First-principles data

r2SCAN+rVV10 gives a free-standing (101) slab of polar orthorhombic (Pca21) HfO2 with 8 cation layers (polar direction c, surface excess of 1 O per 36 Å² on each side, as peroxo species) (remark: not checked against measurements; it may have no barrier to the lower form; only metastable) a polar displacement of the cations relative to the anions in the film's middle (toward the positive face) of 0.062 Å.